DFT results

clean Ru(0001) vs. methylated amorphous SiO2 as a proxy for SiOCH, with Si-CH3 and OH densities of 2.8 and 1.4 nm⁻², initial uptake of RuO4 after the inhibitor CF3COOH (100 Pa; a layer with a one-molecule gap in each cell wherever it stays), partial pressure of the precursor: 10 Pa
functional: transition-state theory on rev-vdW-DF2//r2SCAN+rVV10 (no better than guessing on published processes)
remark: this method missed its lab check on sticking probabilities; first steps on ideal surfaces, not a film's selectivity; one patch of a glass that a learned potential made; the slab may have a lower form; this approach missed its lab check on selectivity
log10 of the uptake rate ratio of Ru(0001) to SiOCH at 150 °C: -1.9